Computed values

α-quartz SiO2(0001) slab at a geminal hydroxyl coverage of 9.7 OH/nm², etch step (*O)SiCl3 + HF(g) → *OH + SiCl3F(g) (HF breaking the last Si-O back bond; once the site has reacted with 1 HCl), 1.44 nm² surface cell / transition-state theory on RPBE//r2SCAN+rVV10 (remark: r2SCAN+rVV10 missed its lab check on barriers; a higher saddle may lie on the way) / log10 reaction rate (s⁻¹ per free site, from gas, 1 Torr, 25 °C) -20.0 / log10 reaction rate (s⁻¹ per free site, from gas, 1 Torr, 250 °C) -10.5 / log10 reaction rate (s⁻¹ per free site, from gas, 1 Torr, 600 °C) -5.4 / log10 k (k in s⁻¹, reaction from the adsorbed state, 25 °C) -12.9
cyclo[C(C)CHCHCHCH] adsorbed on Rh(211) / rev-vdW-DF2 (remark: this method missed its lab check) / formation energy referenced to gas-phase CH4 and H2 5.15 eV
α-Al2O3, Mo_Al, charge q = 0, 2S = 3, n_def = 1×10²⁰ cm⁻³, T = 300 K, BTE-RTA / PBEsol (partly with r2SCAN force constants) + T-matrix and Boltzmann transport (remark: the same calculation in r2SCAN missed its lab check; leaves out scattering by the defect's spin or reorientation) / frequency at which the cumulative κL reaches 50% of its total 4.0 THz / phonon mean free path (MFP) at which cumulative κ reaches 50% of the total 41 nm
the gas-phase dissociative electron attachment e⁻ + Rh(C2H4) → Rh⁻ + C2H4 / ωB97M-V//ωB97X-D3(BJ) (remark: not checked against measurements; an atom's spin-orbit lowering may be too small) / minimum energy thermochemically required for the reaction at 0 K 0.83 eV
(0001) face of ruthenium with 25% of its hcp hollows filled by oxygen in a 2×2 superstructure, O atom (bonded to C, and to Ru of the surface; one of 2 alike) of intact adsorbed CoCp(CO)2, adsorbate coverage of 0.99 per nm² / PBEsol ΔSCF on r2SCAN+rVV10 geometries (remark: its lab check passed, but had no case like this) / O 1s binding energy (referenced to the Fermi level, calibrated to one measured line) 531.13 eV
TiSi2 (Fddd), cleavage on the (011) plane, C54 structure, axes b < a < c, cut between atomic planes 2.08 Å apart, with Ti and Si outermost on both sides / r2SCAN+rVV10 on r2SCAN geometries (remark: not checked against measurements; r2SCAN probably overstates the clean faces' magnetism) / relaxed work of separation W_sep in the 1×1 surface cell (both surfaces combined) 4.35 J/m2 / rigid W_sep (both faces together, unrelaxed) 4.65 J/m2 / ideal cleavage strength (rigid separation, estimated at the opening where the r2SCAN stress peaks) 32.4 GPa
PtSi (Pnma), randomly placed Pt vacancies, 3.0 per 100 lattice sites, or 6% of the Pt sites, atoms at rest, averaged over directions / r2SCAN + Kubo-Greenwood on PBEsol geometries (remark: not checked against measurements; the perfect host distorts too; part may come from the host's own distortion) / residual resistivity ρ0 86.0 μΩ·cm / ρ_res/c (c = defect concentration) 29 μΩ cm per % of sites
IrSi(011) slab with one Sn atom substituted at the Ir site 0.8 Å below its Si-terminated surface, lattice parameters b < a < c, Sn moves off the lattice site on relaxation / BEEF-vdW on rescaled rev-vdW-DF2 geometries (remark: the same calculation in rev-vdW-DF2 missed its lab check on pure metals) / substitution energy referenced to solid α-Sn and solid Ir 0.50 eV
fluorinated monoclinic HfO2(001), with 7.6 bridging F per nm², etch step HBr(g) → Br (on 1 Hf) + H (on 1 O) (HBr splitting its H-Br bond, starting over Hf and O), 1.06 nm² surface cell / r2SCAN+rVV10 (remark: not checked against measurements; the surface is metastable, as it has a lower form) / adsorption energy of the reactant in the initial state, negative when bound -0.60 eV / energy change from the separated reactants to the product -1.44 eV
one Mo adatom on Mo(110) with substitutional Ir at x = 0.25 in the first atomic layer / PBEsol (remark: not checked against measurements; the added element's arrangement is assumed) / adatom migration barrier for hopping in the most favourable direction 1.118 eV / E_exch, barrier for swapping with a top-layer atom 1.807 eV
isolated neutral K–K diatomic system, lowest state found, impact parameter b = 0, vs. Ecm / scalar-relativistic CCSD(T) (remark: not checked against measurements) / r_min at 1000 eV 0.4689 Å / r_min at 3000 eV 0.3039 Å
one NO molecule on free-standing monolayer h-BN with a triangular nine-atom hole (six B and three N) whose 9 rim atoms each carry one H / rev-vdW-DF2 on r2SCAN+rVV10 geometries (remark: r2SCAN+rVV10 missed its lab check on the few such cases measured; partly strain, at r2SCAN+rVV10's lattice constant) / barrier to pass through the sheet from its deepest physisorption well 0.179 eV
amorphous Si2N2O surface with 1.7 NH2/nm², 3.4 OH/nm² and 3.4 NH/nm², etch step (*NH)2(*O)SiF + HF(g) + H2O(g) → (*NH)2SiF2 + *OH + H2O(g) (HF breaking the Si-O back bond, with H2O as the proton's relay), site: Si, initial bonds (Å): F 1.59, O 1.64, N 1.69, N 1.71, bond broken: 1.64 Å, cell area: 1.18 nm² / rev-vdW-DF2//r2SCAN+rVV10 (remark: not checked against measurements; its edge-sharing tetrahedra may be unusually reactive; one patch of a glass that a learned potential made; one site of one small amorphous model; the surface is metastable, as it has a lower form) / overall reaction energy (isolated reactants to isolated products) -0.73 eV / ΔE (separated reactants → adsorbed products) -1.24 eV / energy required to desorb the volatile reaction product 0.52 eV
two-atom system of uncharged H and Ge in free space, spin-polarized (unrestricted), lowest state found / scalar-relativistic r2SCAN / net number of unpaired electrons at 0.6 Å 3 / net number of unpaired electrons at 0.7 Å 1 / net number of unpaired electrons at 0.8 Å 1 / net number of unpaired electrons at 0.9 Å 1 / net number of unpaired electrons at 1 Å 1 / net number of unpaired electrons at 1.1 Å 1
amorphous InGaZnO4, In atom (bonded to 5 O; 3.18 Å from the defect) at interstitial H (charge +1; as a hydroxyl; nearest metals Ga at 2.5 Å, Zn at 2.6 Å, Zn at 2.7 Å, In at 2.7 Å and Zn at 3.1 Å) / r2SCAN (remark: such values missed their lab check, which had only other elements; a learned potential made the glass; the sign means little, as η is near 1) / ¹¹⁵In quadrupole coupling C_Q (eQV_zz/h) 257 MHz / asymmetry parameter η of the electric field gradient tensor 1
GaAs, Pb_Ga, +1 charge state, 1 × 10²⁰ defects per cm³, excluding phonon scattering by free carriers / r2SCAN + T-matrix and Boltzmann transport (remark: this method missed its lab check on dopants that give free carriers; the defect's scattering is probably a little low) / average rate of phonon scattering by defects at 0.5 THz 0.054 ns⁻¹ / average rate of phonon scattering by defects at 1 THz 1.9 ns⁻¹ / average rate of phonon scattering by defects at 1.5 THz 120 ns⁻¹ / average rate of phonon scattering by defects at 2 THz 50 ns⁻¹ / average rate of phonon scattering by defects at 3 THz 34 ns⁻¹ / average rate of phonon scattering by defects at 4 THz 11 ns⁻¹
polar Pca2₁ phase of HfO2 with 12.5 cat.% Al and compensating vacancies on 3.12% of O sites, relaxed lattice parameters and positions (zero stress), one Hf28Al4O62 SQS, no configurational averaging / HSE06 (remark: not checked against measurements; a more distorted form of the stress-free polar phase is lower) / a lattice parameter 5.283 Å / unit-cell dimension along the b axis 4.982 Å / lattice parameter c 5.053 Å
bare Cu(111), reaction HfCp(NMe2)3 → Hf(C5H5)(NMe2)2* + NMe2* (HfCp(NMe2)3 = (cyclopentadienyl)tris(dimethylamido)hafnium) at a full inhibitor layer of 1-hexyne (bound by BuCCH → C6H9* + ½ H2; 6.1 per nm²), 1.48 nm² cell / rev-vdW-DF2//r2SCAN+rVV10 (remark: not checked against measurements; a surface atom is drawn up, over an unknown barrier; from a constrained structure, not a true saddle; its electronic state is in doubt) / energy of the transition state with respect to the separated reactants 3.76 eV / barrier height measured from the adsorbed state 4.18 eV / inhibitor-induced shift in transition-state energy (inhibited minus uninhibited surface, each at its best site) 3.95 eV
gas-phase dissociation SiH3F⁺ (in loosely held pieces) → SiH3 + F⁺ / ωB97M-V//ωB97X-D3(BJ) (remark: not checked against measurements) / energy of dissociation at 0 K 12.79 eV
charge-compensated Al/Ti co-doped polar orthorhombic ZrO2 (Pca2_1) with Al on 12.5% and Ti on 6.25% of cation sites and vacancies on 3.12% of O sites, relaxed lattice parameters and positions (zero stress), one Zr26Al4Ti2O62 SQS, no configurational averaging / LDA (remark: not checked against measurements) / calculated energy gap (counting any defect levels) 2.80 eV
the reaction MoH(NH3)Cp2* → MoHCp2* + NH3* on Mo/N-terminated β-Mo2N(001) / harmonic transition-state theory on optB88-vdW//rev-vdW-DF2 (remark: the same calculation in rev-vdW-DF2 missed its lab check on barriers) / lg(k_fwd/s⁻¹) at 200 °C 8.0 / lg(k_fwd/s⁻¹) at 300 °C 9.1 / lg(k_fwd/s⁻¹) at 400 °C 9.8
Ge (Fd-3m, cubic), periodically ordered alloy containing 1 Pb_Ge per 16 Ge lattice sites, cell formula Ge15Pb, SG F-43m, charge 0, tensile axis [111], other σij = 0 / r2SCAN (remark: not checked against measurements; earlier instabilities weren't tested) / ideal tensile strength (ITS, first local maximum in true stress) 12.3 GPa / ε_eng at peak tensile stress 16.5 % / solute-induced relative change in the host's ideal strength in tension -15.8 %
[Ti(OH)(H2O)5]³⁺(aq) ⇌ [TiO(H2O)5]²⁺(aq) + H⁺(aq) / r2SCAN-D4/SMD//B3LYP-D4 with no outer waters and a literature proton hydration energy (remark: the same calculation in ωB97M-V/SMD missed its lab check; the method's mean absolute error on like measurements is 4.0 log units) / pK_a at 25 °C -15.2
Ir(C2H4)Cl2 adsorbed on the Ir(111) surface / rev-vdW-DF2 (remark: some starts fell apart, so it may be short-lived) / shortest Ir_ads–Ir_surf distance 2.63 Å / shortest adsorbate-to-substrate Cl–Ir bond distance 2.39 Å / Ir-C bond length of the adsorbed species 2.16 Å / C-H bond length of the adsorbed species 1.09 Å / intra-adsorbate C–C bond length 1.42 Å / longest iridium-chlorine bond length in the adsorbate 2.32 Å
W (110), bare, bis(cyclopentadienyl)dihydridomolybdenum adsorbed on a full inhibitor layer of butanethiol (bound by BuSH → C4H9* + S* + ½ H2; 2.7 per nm²), 1.48 nm² supercell / r2SCAN+rVV10 / interatomic distance of the closest molecule–inhibitor hydrogen–hydrogen pair 2.08 Å / vertical position of the precursor's Mo atom relative to the topmost non-hydrogen atom of the unperturbed layer, positive above 2.0 Å / Bader net charge of the adsorbate 0.00 e
AlClI2 on the Al/Ir-terminated (110) surface of IrAl / detailed balance with unit sticking on RPBE//rev-vdW-DF2 (remark: the same calculation in rev-vdW-DF2 missed its lab check on binding energies) / log10(kd/s⁻¹) for desorption at 200 °C -2.9 / log10(kd/s⁻¹) for desorption at 300 °C 0.6 / log10(kd/s⁻¹) for desorption at 400 °C 3.0
Me-amd adsorbed on Si-terminated NiSi2(111), Me-amd: N,N'-dimethylacetamidinate / r2SCAN+rVV10//rev-vdW-DF2 (remark: the same calculation in rev-vdW-DF2 missed its lab check) / formation energy referenced to gas-phase CH4, NH3 and H2 3.48 eV
amorphous In-Ga-Zn-O (In:Ga:Zn = 3:1:1), O atom (bonded to 1 In and 2 Ga at 1.85 to 2.10 Å), non-defective cell, melt-quench realization 4 / r2SCAN with semicore states (remark: such values missed their lab check; a learned potential made the glass) / ¹⁷O QCC (C_Q) 6.19 MHz
PtI2⁻(g) → PtI⁻(g) + I(g) / ωB97M-V//ωB97X-D3(BJ) (remark: not checked against measurements) / energy of dissociation at 0 K 3.85 eV
[Ni(C6H4O2)(H2O)4](aq), octahedral, triplet, ligand bound by 2 phenolic O; ligand, in any protonation state: catecholate / ωB97M-V/SMD//B3LYP-D4 with 12 explicit outer waters / total IAO charge on the outer water molecules -0.04 e
two-atom system of uncharged Kr and Pt in free space, lowest state found, referenced to the free atoms / scalar-relativistic ωB97M-V (remark: not checked against measurements) / interaction potential at an internuclear distance of 0.8 Å 607.6 eV / interaction potential at an internuclear distance of 0.9 Å 372.9 eV / interaction potential at an internuclear distance of 1 Å 230.6 eV
one Au atom on free-standing pristine monolayer 1H-WSe2 / RPBE on r2SCAN+rVV10 geometries (remark: the same calculation in r2SCAN+rVV10 missed its lab check) / E_bind at the most favourable binding site, free-atom reference, positive when bound 0.25 eV / saddle-point energy for permeation relative to the free atom 4.96 eV